Computed values

compound & symmetry & functional & remark & E_f [eV/atom] \\
\hline
BiInS2 & P-6m2, No. 187 & PET-MAD-S 1.6 (machine-learned potential) & - & -0.16 \\
AlBNAs & P3m1, No. 156 & rev-vdW-DF2 & - & -0.33 \\
ZrHf4N5 & I4/mmm & r²SCAN & doubtful: it includes the strain energy of another functional's geometry & -1.98 \\
ZnIn2HfO6 & P-6m2 & PBE & - & -1.91 \\